Calculated properties

According to r2SCAN+rVV10, a slab model of the monoclinic ZrO2 (001) surface (P21/c, free-standing, 6 cation layers) (2×1 cell, bare, doped with 1 Sn for Zr per 54 Å² cell, dopants in the outermost cation layer) (remark: not checked against measurements) has a solution energy (taking up rutile SnO2 and giving off monoclinic ZrO2) of 0.212 eV per Sn and a change on doping in the vacuum-level step (face near the dopants minus far face) of 0.27 eV.